Calculated properties

one Mn atom on suspended single-layer 1H-WSe2 with a pair of neighbouring V_Se in the upper face, adsorbed from below by r2SCAN+rVV10 => Bader charge of Mn 0.72 e, Hirshfeld moment of Mn 5.38 μB, net spin moment 7 μB, shortest Mn-Se distance 2.62 Å
reaction Ru(acac)3* → Ru(acac)2* + acac* on Al-terminated RuAl(100) precovered with 1.2 acac per nm², 1.61 nm² cell, acac: acetylacetonate by optB88-vdW//rev-vdW-DF2 (remark: the same calculation in rev-vdW-DF2 missed its lab check on clean surfaces' barriers; the path may rise further; any barrier to entering the layer is left out; only an estimate, as no saddle converged) => energy of the transition state relative to the gas-phase reactant -4.30 eV
Cl on O's site in amorphous In-Ga oxide (In:Ga = 1:1), at an O site originally bonded to Ga at 1.83 Å, In at 2.09 Å, In at 2.10 Å, Fermi level at the conduction band minimum, against ½Cl2 and ½O2 by HSE06 (relaxed in HSE06) (remark: a learned potential made the glass; not checked against measurements; one site in one model) => formation energy (charge +1) 2.22 eV
H:Si(001)-2×1 with one C atom paired with the first atom in its dimer, reaction H* + H* → H2(g) (recombinative desorption) at neighbouring atoms of two dimers in one row (Si-H and Si-H), 2.36 nm² supercell by r2SCAN+rVV10 (remark: not checked against measurements) => reaction energy (to the separated products) 2.39 eV, reaction energy (to the adsorbed products, before desorption) 2.34 eV, desorption energy of the gaseous product 0.04 eV
one Mo atom on free-standing monolayer 1H-MoSe2 with two neighbouring empty Se columns, where it lands by r2SCAN+rVV10 (remark: this method missed its lab check) => distance from the sheet's mid-plane 1.54 Å
gas-phase reaction SiH3(iPr) → SiH4 + propene by r2SCAN-D4//PBE0-D3(BJ) (remark: not checked against measurements) => reaction enthalpy at 298 K 111.2 kJ/mol
AlH2Cp adsorbed on Al/Sc-terminated Al3Sc(111) by optB88-vdW//rev-vdW-DF2 (remark: the same calculation in rev-vdW-DF2 missed its lab check on binding energies; some starts fell apart, so it may be short-lived) => harmonic free energy of adsorption at 10 Pa (200 °C) -0.43 eV, harmonic free energy of adsorption at 10 Pa (300 °C) -0.16 eV, harmonic free energy of adsorption at 10 Pa (400 °C) 0.11 eV
GaAs (space group F-43m), in shear on (111) along [-1-12], other stresses relaxed by r2SCAN (remark: on a coarse k-mesh that may miss the band edges) => band gap (at r2SCAN's highest stress) 0.00 eV